DFT results

We ran HSE06 on the B_Ga–Fe_Ga pair in hexagonal gallium nitride (charge -1, spin 2, about C1 symmetry, nucleus: B with 4 N at 1.59 to 1.70 Å, part of the defect, 3.13 Å from the atom with the most spin) (remark: in a test radical the isotropic part was over 25% off the all-electron value) and found that its principal ¹¹B hyperfine value (smallest in size) is -0.18 MHz, its principal ¹¹B hyperfine value (middle in size) is -0.27 MHz, its principal ¹¹B hyperfine value (largest in size) is 2.12 MHz and its core-polarization part of the isotropic ¹¹B hyperfine coupling is 0.02 MHz.
When an O atom (neighbours Ga at 1.92 Å (which has 4 O), Ga at 1.99 Å (5 O), In at 2.29 Å (5 O), In at 2.49 Å (5 O); 2.53 Å from the defect) at an O vacancy (charge +2; the missing O was bonded to 2 In and 2 Ga; nearest metals Ga at 2.1 Å, In at 2.3 Å, Ga at 2.4 Å, In at 2.7 Å and Ga at 3.3 Å) in amorphous indium gallium zinc oxide with an atomic ratio of In:Ga:Zn = 2:3:1 is calculated with r2SCAN (remark: such values missed their lab check; a learned potential made the glass), the quadrupole coupling C_Q of ¹⁷O is -2.56 MHz and the field-gradient asymmetry η is 0.44.
When the reaction CH4(g) + H* → CH3* + H2(g) (exchange with a surface group; the two bonds swap partners) at a surface Si atom on H-terminated 4H-SiC(11-20) (cell area 1.07 nm²) is calculated with RPBE//r2SCAN+rVV10 (remark: not checked against measurements), the adsorption energy before reaction (negative if bound) is 0.07 eV, the reaction energy (from the separated reactants to the separated products) is 0.63 eV, the reaction energy (from the separated reactants to the adsorbed products, before desorption) is 0.65 eV and the desorption energy of the gaseous product is -0.02 eV.
When substitutional Zn on Ru sites at the Σ3 (111)[1-10] STGB in CsCl-structured RuAl (boundary loaded with 3.24 solute atoms per nm²) is calculated with r2SCAN + Landauer transport (remark: this method missed its lab check on pure metals' clean boundaries; may not be converged), the specific resistance added to the clean boundary's is 0.59 fΩ m², the specific resistance is 2.09 fΩ m², the mean electron reflection probability is 74.4 % and the Landauer conductance per area is 0.3554 ×10¹⁵ S/m².